Computed values

compound & symmetry & functional & result & lab value \\
\hline
CdHgSe$_2$ & R3m, #160 & DFT (r2SCAN) & mass density 6.696 g/cm^3; mean nearest-neighbour (NN) spacing 2.664 Å; cell parameter a 4.357 Å; unit cell dimension c 42.62 Å; average Cd-site bond length (4 nearest neighbors) 2.660 Å & - \\
CuPdZnGa & F-43m & DFT (r2SCAN) & mass density 9.342 g/cm^3; mean nearest-neighbour (NN) spacing 2.602 Å; cell parameter a 6.008 Å; average Cu-site bond length (8 nearest neighbors) 2.602 Å & - \\
CuMo & P4/mmm, #123 & DFT (r2SCAN) & mass density 9.724 g/cm^3; mean nearest-neighbour (NN) spacing 2.573 Å; cell parameter a 2.573 Å; unit cell dimension c 4.112 Å; average Cu-site bond length (12 nearest neighbors) 2.688 Å & - \\
BiNbTi$_2$ & P4/mmm, #123 & DFT (r2SCAN) & mass density 8.717 g/cm^3; mean nearest-neighbour (NN) spacing 2.885 Å; cell parameter a 3.524 Å; unit cell dimension c 6.100 Å; average Nb-site bond length (10 nearest neighbors) 2.906 Å & - \\
YIn$_2$ScN$_4$ & C2/m, #12 & DFT (r2SCAN) & mass density 6.770 g/cm^3; mean nearest-neighbour (NN) spacing 2.306 Å; cell parameter a 10.78 Å; lattice parameter b 3.341 Å; unit cell dimension c 5.805 Å; angle β between the conventional lattice vectors a and c 100.2 ° & - \\
CuYSi & P4/nmm, #129 & DFT (r2SCAN) & mass density 5.451 g/cm^3; mean nearest-neighbour (NN) spacing 2.636 Å; cell parameter a 4.086 Å; unit cell dimension c 6.587 Å; average Cu-site bond length (4 nearest neighbors) 2.497 Å & - \\
Sn$_3$CoFe$_2$ & Cmmm, #65 & DFT (r2SCAN) & mass density 7.988 g/cm^3; mean nearest-neighbour (NN) spacing 2.668 Å; cell parameter a 5.283 Å; lattice parameter b 9.196 Å; unit cell dimension c 4.509 Å; average Fe-site bond length (10 nearest neighbors) 2.677 Å & - \\
Sr$_2$H$_4$SeS$_3$ & Cm, #8 & r²SCAN+D3(BJ) & mass density 2.636 g/cm^3; mean nearest-neighbour (NN) spacing 1.696 Å; cell parameter a 14.31 Å; lattice parameter b 4.671 Å; unit cell dimension c 8.089 Å; angle β between the conventional lattice vectors a and c 124.4 ° & - \\
Ga$_2$Rh$_2$YC & Fmmm, #69 & DFT (r2SCAN) & mass density 7.395 g/cm^3; mean nearest-neighbour (NN) spacing 2.222 Å; average distance from Ga to the nearest atom 1.915 Å & - \\
Hf$_2$S & P$\bar{3}$m1, #164 & DFT (r2SCAN) & mass density 11.16 g/cm^3; mean nearest-neighbour (NN) spacing 2.589 Å; cell parameter a 3.430 Å; unit cell dimension c 5.684 Å; average Hf-site bond length (3 nearest neighbors) 2.589 Å & Hf2S (P63/mmc): density 11 g/cm³ (x-ray) \\
Ni$_2$LuYSb$_2$ & P$\bar{4}$m2, #115 & DFT (r2SCAN) & mass density 8.383 g/cm^3; mean nearest-neighbour (NN) spacing 2.713 Å; mean interatomic distance between yttrium and its 4 nearest neighbouring atoms 2.736 Å; mean interatomic distance between lutetium and its 4 nearest neighbouring atoms 2.702 Å & - \\
Al$_4$NP$_2$As & Pm, #6 & DFT (r2SCAN) & mass density 2.986 g/cm^3; mean nearest-neighbour (NN) spacing 2.154 Å; cell parameter a 6.042 Å; lattice parameter b 3.692 Å; unit cell dimension c 6.453 Å; angle β between the conventional lattice vectors a and c 90.34 ° & - \\
CdGeTeO6 & P312 & hybrid DFT (HSE06) & mass density 6.286 g/cm^3; mean nearest-neighbour (NN) spacing 1.947 Å; cell parameter a 5.038 Å; unit cell dimension c 4.911 Å; average Ge-site bond length (6 nearest neighbors) 1.895 Å & - \\
Ge$_2$ClF$_5$ & I4mm, #107 & DFT (PBEsol) & mass density 3.139 g/cm^3; mean nearest-neighbour (NN) spacing 1.921 Å; cell parameter a 5.668 Å; average Ge-site bond length (5 nearest neighbors) 2.032 Å & - \\
In$_2$NiCo & P4/mmm, #123 & DFT (r2SCAN) & mass density 9.491 g/cm^3; mean nearest-neighbour (NN) spacing 2.701 Å; cell parameter a 3.135 Å; unit cell dimension c 6.183 Å; average In-site bond length (12 nearest neighbors) 2.839 Å & - \\
Ag$_2$Se & P$\bar{3}$m1, #164 & DFT (r2SCAN) & mass density 7.930 g/cm^3; mean nearest-neighbour (NN) spacing 2.737 Å; cell parameter a 4.258 Å; unit cell dimension c 3.930 Å; average Ag-site bond length (6 nearest neighbors) 2.814 Å & Ag2Se (P212121): density 8.216 g/cm³ (288 K) \\
Sc$_3$SeP$_2$ & Immm, #71 & DFT (r2SCAN) & mass density 3.960 g/cm^3; mean nearest-neighbour (NN) spacing 2.629 Å; cell parameter a 3.781 Å; lattice parameter b 5.361 Å; unit cell dimension c 11.41 Å; average P-site bond length (6 nearest neighbors) 2.651 Å & - \\
AlGa$_2$Mg$_4$Ba & P4/mmm, #123 & DFT (r2SCAN) & mass density 3.321 g/cm^3; mean nearest-neighbour (NN) spacing 2.857 Å; cell parameter a 4.705 Å; unit cell dimension c 9.056 Å; average Al-site bond length (8 nearest neighbors) 2.857 Å & - \\
Sr2Mo4SiGe3C2 & I4mm & DFT (r2SCAN) & mass density 6.727 g/cm^3; mean nearest-neighbour (NN) spacing 2.384 Å; cell parameter a 5.965 Å; unit cell dimension c 11.50 Å; mean interatomic distance between silicon and its 5 nearest neighbouring atoms 2.584 Å; mean interatomic distance between germanium and its 5 nearest neighbouring atoms 2.642 Å & - \\
Nb3VMo4 & P4/mmm & DFT (r2SCAN) & mass density 9.201 g/cm^3; mean nearest-neighbour (NN) spacing 2.744 Å; cell parameter a 3.182 Å; unit cell dimension c 12.72 Å; average V-site bond length (8 nearest neighbors) 2.702 Å & - \\
Sn$_2$Ti$_3$S$_5$Se$_5$ & P3m1, #156 & r²SCAN+D3(BJ) & mass density 4.665 g/cm^3; mean nearest-neighbour (NN) spacing 2.535 Å; cell parameter a 3.592 Å; unit cell dimension c 29.82 Å; average Ti-site bond length (6 nearest neighbors) 2.511 Å & - \\
Pt$_6$YSb & P4/mmm, #123 & DFT (r2SCAN) & mass density 16.99 g/cm^3; mean nearest-neighbour (NN) spacing 2.863 Å; cell parameter a 5.734 Å; unit cell dimension c 4.107 Å; average Pt-site bond length (12 nearest neighbors) 2.879 Å & - \\
Au$_4$Rb$_3$Cs$_3$I$_2$ & C2/m, #12 & hybrid DFT (HSE06) & mass density 4.580 g/cm^3; mean nearest-neighbour (NN) spacing 3.647 Å; cell parameter a 9.112 Å; lattice parameter b 15.76 Å; unit cell dimension c 9.098 Å; angle β between the conventional lattice vectors a and c 109.6 ° & - \\
Rh$_{10}$ScZr & C2/m, #12 & DFT (r2SCAN) & mass density 11.03 g/cm^3; mean nearest-neighbour (NN) spacing 2.690 Å; cell parameter a 7.722 Å; lattice parameter b 7.711 Å; unit cell dimension c 6.202 Å; angle β between the conventional lattice vectors a and c 108.1 ° & - \\